Calculated properties

According to r2SCAN+rVV10, CsYMgCl6 in P312 has an E_form of -2.48 eV atom⁻¹.